First-principles data

Compound & Space group & Case & Method & Refractive index at 589 nm with excitons \\
\hline
Mg2GeSiN4 & I-4 & - & HSE06+BSE & 2.263 \\
rhombohedral HfO$_{6}$SnZn$_{2}$ & #146 & 2 + 2 superlattice & HSE06+BSE & 2.050 \\